Computed values

Q: What does OFR2 give for I at the S position in hexagonal CuCNS (space group P6₃mc) (1 in 8)?
A: The total magnetization of the cell is 1 μB and the largest atomic spin magnetic moment is 0.355 μB.

Task: estimate the PBEsol+SOC result for Cu at the In position (site 1 of 2) in InVO₄-I (1 in 4).
Answer: total magnetization of the cell 1.996 μB, largest atomic spin magnetic moment 0.850 μB and max. abs. orbital moment on a single atom 0.090 μB

Task: estimate the DFT-HSE06 result for Ag at the Zn position (site 3 of 3) in trigonal Cd₃Zn₃S₄Te₂ (space group P3m1) (1 in 12) (remark: doubtful: a missing or small moment may come from starting with too little spin, or none).
Answer: total magnetization of the cell 0.000 μB and largest atomic spin magnetic moment 0.000 μB

Task: estimate the DFT-HSE06 result for a neutral Cr vacancy in hexagonal Ta₂CrB₆ (space group P6/mmm) (36-atom cell) (remark: doubtful).
Answer: total magnetization of the cell 6.149 μB and largest atomic spin magnetic moment 2.293 μB

Q: What does r2SCAN+D3(BJ)-ATM give for Bi at the Ba position (10-fold site) in tetragonal Ba₃SiO₅ (space group I4/mcm) (1 in 12)?
A: The total magnetization of the cell is 1 μB.

Q: What does DFT-PBEsol give for Cl at the O position (4-fold site) in trigonal KCrS₂O₈ (space group P3̄) (1 in 24)?
A: The total magnetization of the cell is 10 μB and the largest atomic spin magnetic moment is 2.536 μB.

Task: estimate the DFT-PBEsol result for Au at the Mg position in tetragonal MgHfN₂ (space group I4₁/amd) (1 in 8) (remark: doubtful).
Answer: total magnetization of the cell 0.372 μB and largest atomic spin magnetic moment 0.130 μB

Q: What does r2SCAN+D4 give for As at the S position in a sheet of ordered GaSe₀.₅S₀.₅ (1 in 8)?
A: The total magnetization of the cell is 1 μB and the largest atomic spin magnetic moment is 0.283 μB.

Q: What does DFT-r2SCAN give for Sn at the Sb position (site 3 of 3) in monoclinic Ga₂AlAsSb₂ (space group P2) (1 in 8) (remark: doubtful)?
A: The total magnetization of the cell is 0.239 μB and the largest atomic spin magnetic moment is 0.043 μB.

Q: What does DFT-r2SCAN give for a neutral Fe vacancy in tetragonal Fe₂PtNi (space group I4/mmm) (32-atom cell) (remark: doubtful)?
A: The total magnetization of the cell is 54.85 μB.

Task: estimate the DFT-PBEsol result for Br at the O position (4-fold site) in alpha-Zn₃V₂O₈ (1 in 16).
Answer: total magnetization of the cell 1 μB and largest atomic spin magnetic moment 0.665 μB

Q: What does r2SCAN+rVV10 give for Hf at the Cd position in stannite Cu₂CdSiTe₄ (space group I4̄2m) (1 in 4) (remark: doubtful)?
A: The total magnetization of the cell is 0.184 μB and the largest atomic spin magnetic moment is 0.103 μB.

Q: What does DFT-r2SCAN give for neutral Mn on the Al site in tetragonal MnGaAl (space group P4₂/mmc) (24-atom cell) (remark: doubtful: two programs disagree under PBEsol)?
A: The total magnetization of the cell is 20.05 μB.

Q: What does DFT-PBEsol give for Li at the Sn position in cubic BaSnO₃ (space group Pm3̄m) (1 in 8) (remark: doubtful: the moment doesn't fit the electron count, so bands are partly filled on this k-mesh)?
A: The total magnetization of the cell is 2.807 μB and the largest atomic spin magnetic moment is 0.255 μB.

Task: estimate the DFT-PBEsol result for N at the O position in škáchaite (CaCoC₂O₆) (1 in 24).
Answer: total magnetization of the cell 13 μB and largest atomic spin magnetic moment 2.611 μB

Task: estimate the r2SCAN+rVV10 result for Cd substituting for Ga in chalcopyrite AgGaS2 (space group I-42d) (1 in 8) (remark: doubtful).
Answer: total magnetization of the cell 0.409 μB and largest atomic spin magnetic moment 0.020 μB